Simulation summary

K3Cu(CN)4 [R3c]; DFT-r2SCAN; K-projected mean phonon frequency: 108 cm-1; Cu-projected mean phonon frequency: 166 cm-1; C-projected mean phonon frequency: 637 cm-1; N-projected mean phonon frequency: 484 cm-1